Calculated properties

Crystal; Symmetry; System; Method; Remark; Result
monoclinic ZrO2; P21/c; Cl on O's site next to interstitial F, charge +1, spin 1/2, on the O site with 3 Zr at a mean 2.09 Å, about C1 symmetry, nucleus: O with 3 Zr at 2.18 to 2.37 Å and 1 Cl at 2.21 Å, with the most spin; r2SCAN on HSE06 geometries; this charge is never the stable one; "quadrupole coupling eQVzz/h of ¹⁷O -9.41 MHz; net spin on the atom (in its Voronoi cell) 0.621 electrons"
o-HfO₂; Pca2₁, No. 29; Ti_Hf-Oᵢ complex, charge +1, spin 1/2, about C1 symmetry, nucleus: O with 1 O at 1.31 Å, 1 Ti at 2.16 Å and 1 Hf at 2.22 Å, part of the defect and with the most spin; r2SCAN on HSE06 geometries; "this charge is never the stable one; the electron may be partly the host's own; the sign means little, as η is near 1"; quadrupole coupling eQVzz/h of ¹⁷O -12.9 MHz